DFT results

Within DFT (LDA), Ta2NbV2 (#38) (remark: doubtful: it includes the strain energy of another functional's geometry) is found to have a formation energy referenced to the I4/mmm phases of Ta3V2 and Nb3V2 of 3.070 meV per atom.